Simulation summary

| Compound | Space group | Functional | Shear modulus [GPa] | Young's modulus [GPa] |
|---|---|---|---|---|
| Th₂AsTe | R-3m | r2SCAN+rVV10 | 31 | 84 |
| SrIrSnH2 | P63/mmc | DFT-r2SCAN | 38 | 97 |